{"compound": "amorphous InGaZnO4 generated with a cooling rate of 3 K/ps", "system": "Zn atom (neighbours O at 1.94, 2.00, 2.04 and 2.14 Å; H at 1.66 Å; nearest metal Ga at 2.80 Å; 1.66 Å from the defect) at interstitial H (charge 0; as H on metal; nearest metals Zn at 1.7 Å, Ga at 2.2 Å, Ga at 2.7 Å, In at 2.9 Å and Zn at 3.2 Å)", "method": "LAK on r2SCAN geometries", "remark": "a learned potential made the glass; this form is never the stable one in HSE06", "s-like net spin within the atom's PAW radius [electrons]": -0.009, "p contribution to the atom's net spin in its projector augmented-wave (PAW) sphere [electrons]": 0.013, "d component of the site-projected spin magnetisation (PAW sphere) [electrons]": 0.088}